Simulation summary

chlorinated monoclinic HfO₂(-111) slab with a terminal Cl density of 2.3 nm⁻² and a bridging Cl density of 6.9 nm⁻², tetrakis(dimethylamido)hafnium adsorbed, 1.31 nm² supercell | transition-state theory on HSE06-D3(BJ)//r2SCAN+rVV10 (remark: not checked against measurements; includes the strain of a crowded layer) | log10 of the molecular desorption rate constant in s⁻¹ at 150 °C 9.6 | log10 of the molecular desorption rate constant in s⁻¹ at 250 °C 11.5 | log10 of the molecular desorption rate constant in s⁻¹ at 350 °C 12.7